First-principles data

compound	space group	functional	result
cubic CuTi2S4	-	r2SCAN+rVV10	bulk modulus B0 103 GPa
(01-15) Ca2Pd3Ge surface	R-3m, no. 166	r2SCAN+rVV10	specific surface energy 1.23 J/m^2
defect chalcopyrite zinc gallium telluride	-	the study of doping limits (r2SCAN+rVV10, against HSE06's band edges)	depth of the n-type pinning level below the bottom of the conduction band 0.56 eV; p-type dopability limit above the valence band edge 0.33 eV; lesser of the p-type doping limit above EV and the n-type doping limit below EC 0.33 eV
Cd2Sn2SbP3	C2	r2SCAN+rVV10	shear elastic modulus 27 GPa; Young's modulus 72 GPa